Computed values

## interstitial oxygen near the interface of amorphous Al2O3 on (-201) β-Ga2O3, at a depth of 3.1 Å in amorphous Al2O3 from interface 1, bonded to 2 Al + 1 O for q = +2 and to 3 Al for q = -2
HSE results
remark: one site in one model; its depth differs with its charge; this method missed its lab check
thermodynamic transition level ε(+2/+1) relative to the β-Ga2O3 VBM: 1.07 eV
transition level below conduction band of β-Ga2O3 (+2/+1): 3.12 eV
thermodynamic transition level ε(+2/+1) relative to the valence band maximum of amorphous Al2O3: 0.39 eV
E_CBM(a-Al2O3) − ε(+2/+1): 5.04 eV
thermodynamic transition level ε(+1/0) relative to the β-Ga2O3 VBM: 2.18 eV
transition level below conduction band of β-Ga2O3 (+1/0): 2.02 eV

## interstitial hydrogen near the interface of amorphous SiO2 on (010) β-Ga2O3, 0.0 Å into the β-Ga2O3 from interface 2, bonded to 1 O at charge +1, bonded to 1 Ga at charge -1
r²SCAN results
remark: one site in one model; one charge is only metastable; the same calculation in HSE06 missed its lab check
thermodynamic transition level ε(+1/-1) relative to the β-Ga2O3 VBM: 3.38 eV